With r²SCAN, we obtain for an In atom (bonded to 6 O; 3.72 Å from the defect) at an O vacancy holding one H (charge -1; as H on metal; the missing O was bonded to 4 In; nearest metals In at 1.7 Å, In at 2.2 Å, In at 2.3 Å, In at 2.6 Å and In at 3.7 Å) in amorphous 5:1:6 indium-gallium-zinc oxide (remark: such values missed their lab check, which had only other elements; a learned potential made the glass; it may ionize in a larger cell; metals trap two of the electrons, and in HSE06 such forms are almost never as stable as charge +1; the sign means little, as η is near 1) a nuclear quadrupole interaction constant C_Q(¹¹⁵In) of -181 MHz and an EFG tensor asymmetry of 0.99. Calculations on wurtzite GaN ((0001) film at -1% biaxial strain, single domain) with r²SCAN (remark: not checked against measurements) yield a stiffness tensor element c11 of 379 GPa, a stiffness tensor element c12 of 148 GPa, a stiffness tensor element c13 of 99 GPa, a stiffness tensor element c33 of 421 GPa and a stiffness tensor element c44 of 96 GPa. Calculations on a substrate-free ZrO2 film 8 cation layers thick, cut parallel to the (101) plane of the non-polar Pbcn crystal (clean slab, indexed to a 5.0 × 5.6 × 5.2 Å bulk cell) with r2SCAN+rVV10 (remark: not checked against measurements; the Pbcn crystal isn't quite a minimum; the film left that phase as it relaxed, and what it became depends on the search) yield an average cation Bader charge in cation layer 1 from the surface (averaged over both surfaces) of 2.63 e, an average cation Bader charge in cation layer 2 from the surface (averaged over both surfaces) of 2.64 e, an average cation Bader charge in cation layer 3 from the surface (averaged over both surfaces) of 2.66 e and an average cation Bader charge in cation layer 4 from the surface (averaged over both surfaces) of 2.66 e. Calculations on a freestanding 0.74-nm-thick (10-10)-oriented thin film of VSi2 (P6_222, hexagonal) (11 atomic planes, both surfaces truncated at the Si plane 0.64 Å above the next Si plane, current in the [1-210] direction at 300 K, site-projected within atomic spheres) with r²SCAN yield a ballistic conductance projected onto layer 7 from the top (Si), normalised to the total of 1.1 %, a ballistic conductance projected onto layer 8 from the top (Si), normalised to the total of 1.5 %, a ballistic conductance projected onto layer 9 from the top (V), normalised to the total of 32.8 %, a ballistic conductance projected onto layer 10 from the top (Si), normalised to the total of 1.5 % and a ballistic conductance projected onto layer 11 from the top (Si), normalised to the total of 8.3 %. Calculations on one H2 molecule in amorphous Si2N2O (at one cell's lowest site, centred 2.73 Å from the nearest atom of the undisturbed glass, closest contact H to O 2.57 Å) with PBE0-D3(BJ) on r2SCAN+rVV10 geometries (remark: not checked against measurements; a learned potential made the glass) yield a dissolution energy (referenced to the free gas, negative if favorable) of -0.14 eV. With ωB97X-D3(BJ), we obtain for the product complex of the gas-phase reaction Al(CH3)3 + SiH(OSiH3)3 → AlH(CH3)2 + Si(CH3)(OSiH3)3 (singlet; second reactant: a molecular model of a hydride; surface modeled: silica) a separation of the silicon and carbon atoms between which the reaction forms a bond of 1.84 angstrom and a Mayer bond order (MBO) of the Si–C bond created during the reaction of 1.25. Calculations on a C atom (bonded to 3 H and C) of gaseous N,N'-dimethylacetamidine (HMe-amd) (isolated molecule) with r2SCAN+rVV10 yield a C–H bond length of 1.09 angstrom and a d(C–C) of 1.50 angstrom. Calculations on an N atom (in C3H8N; bonded to 2 C, and to Si of the surface) of reacted Zr(NEtMe)4 (split into C9H24N3Zr (on O and Si) and C3H8N (on Si)) on dried amorphous SiO2, with strained, exposed Si and 1.4 free OH per nm² (coverage 0.69 per nm²) with r2SCAN ΔSCF on r2SCAN+rVV10 geometries (remark: its lab check passed, but had no case like this; one small patch, and a learned potential made the glass; the surface is metastable, as it has a lower form; other products may be lower) yield a N 1s core ionization energy (relative to the vacuum level of the surface with no adsorbate, calibrated using one experimental peak) of 403.28 eV. Calculations on single Pt adatom on a free-standing pristine 1H-MoTe2 monolayer with HSE06+rVV10 on r2SCAN+rVV10 geometries (remark: not checked against measurements) yield a through-sheet diffusion barrier from the deepest site of 1.87 eV. Calculations on an isolated V⁰–I⁰ atom pair (energy: CM frame, scattering: classical, potential: repulsive part, state: lowest found) with scalar-relativistic MP2 (remark: not checked against measurements) yield a momentum transfer cross-section σmt at a collision energy of 100 eV of 4.74 Å², a momentum transfer cross-section σmt at a collision energy of 300 eV of 2.90 Å², a momentum transfer cross-section σmt at a collision energy of 1000 eV of 1.49 Å² and a momentum transfer cross-section σmt at a collision energy of 3000 eV of 0.770 Å². Calculations on the gas-phase dissociative electron attachment e⁻ + Mo(MeCp)(CO)(NO) → Mo(MeCp)(CO) + NO⁻ with ωB97M-V//ωB97X-D3(BJ) (remark: not checked against measurements; a ground state's spin is unsure) yield a minimum energy thermochemically required for the reaction at 0 K of 2.91 eV. Calculations on an In atom (bonded to 2 Si of the surface) of reacted InCl3 (split into In (on Si) and 3 × Cl (on Si)) on bare Si(100), with buckled dimers (p(2×2)) (coverage 0.85 per nm²) with r2SCAN on r2SCAN+rVV10 geometries (remark: other products may be lower) yield a ground-state partial charge on In from Bader analysis of 0.51 e. Calculations on the reaction Cl* + H* → HCl(g) (recombinative desorption) at neighbouring atoms of two dimers in one row (Ge-Cl and Ge-H) on otherwise H-covered Ge(001)-(2×1) with an in-plane strain of −3.0% (2.41 nm² surface cell) with r2SCAN+rVV10 (remark: the saddle may be that of another motion) yield a ZPE correction to the barrier of -0.03 eV. Calculations on bcc Na (r2SCAN-optimized geometry) with r²SCAN yield a ρ₀λ product (constant mean free path approximation) of 14.3 ×10⁻¹⁶ Ω m². Calculations on the aqueous cleavage of the Si-O bond of Si(OH)3-OSi(OH)3 (a cluster model of SiO2) by H3PO4 (3 further explicit waters, etchant at 1 mol/L, an alternative to the lowest path found, associative path) with LC-ωPBE-D3(BJ)/SMD//B3LYP-D4 (remark: this method missed its lab check) yield a largest free energy barrier at 25 °C measured from the reactants or any preceding minimum of 74.1 kJ/mol. Calculations on the gas-phase dissociative ionization e⁻ + GeH2(PMe3) → GeH(PMe3) + H⁺ + 2 e⁻ with CCSD(T)//ωB97X-D3(BJ) (remark: not checked against measurements) yield a minimum energy thermochemically required for the reaction at 0 K of 16.57 eV.